First-principles data

Crystal, Symmetry, Case, Theory, Frequency below which heat is carried (50%) [cm-1], Frequency below which heat is carried (90%) [cm-1]
Zn₂SnSiN₄, "I-4, no. 82", at a temperature of 600 K, DFT-r2SCAN, 76, 119
Cs₂HfGe₃O₉, "P6₃/m, no. 176", at a temperature of 300 K, DFT-r2SCAN, 37, 212
MgMnGe₂O₆, "C2/c, no. 15", at a temperature of 300 K, r2SCAN+U, 67, 191
BaSrMgSe₃, "Pnma, no. 62", at a temperature of 300 K, r2SCAN+rVV10, 42, 103
CeMg2H7, P41212, at 300 K, DFT-r2SCAN, 61, 176
ZnIn4P4S, R3m, at 600 K, r2SCAN+rVV10, 42, 86
Y3ScO6, Cmc21, at 600 K, DFT-r2SCAN, 68, 214
calcite-type InBO3, R-3c, at 300 K, DFT-r2SCAN, 89, 181
SrCaCoF7, Pnma, at 300 K, r2SCAN+U, 68, 316
Na₂ZnCl₄, "Pnma, no. 62", at a temperature of 300 K, DFT-r2SCAN, 32, 86
CrVO₃, "R-3, no. 148", at a temperature of 300 K, r2SCAN+U, 116, 270
BiCuSnS₄, "Imma, no. 74", at a temperature of 300 K, DFT-r2SCAN, 28, 99
Cu₂(AsO₄)Cl, "P2₁/m, no. 11", at a temperature of 600 K, DFT-r2SCAN, 52, 199
infinite-layer LaNiO₂, -, at a temperature of 600 K, r2SCAN+U, 97, 414
Ba6TeSe3S2, C2/m, at 600 K, r2SCAN+rVV10, 36, 79
Ta₂Co₂GaSb, "I-42d, no. 122", at a temperature of 300 K, DFT-r2SCAN, 68, 139
LiMn₄O₈, "P2₁2₁2₁, no. 19", at a temperature of 600 K, r2SCAN+U, 72, 130
La₂MoSiO₈, "P2₁/c, no. 14", at a temperature of 600 K, DFT-r2SCAN, 55, 366
Ba₄Ga₂Te₂S₅, "P4/mbm, no. 127", at a temperature of 600 K, r2SCAN+rVV10, 33, 74
CuRu₂(P₂O₇)₂, "P-1, no. 2", at a temperature of 600 K, DFT-r2SCAN, 65, 234
Ru5Si3, Pbam, at 600 K, DFT-r2SCAN, 68, 181
Al₄SnS₇, "Pc, no. 7", at a temperature of 600 K, DFT-r2SCAN, 34, 240
Ba2EuNbO6, C2/c, at 300 K, DFT-r2SCAN, 71, 298
Cu₃TaTeSe₃, "R3m, no. 160", at a temperature of 600 K, DFT-r2SCAN, 30, 56